- MgCd2Sc3Ta3 (#42): PBEsol energy of mixing from MgScTa and CdScTa in the I4mm structure -15.87 meV/atom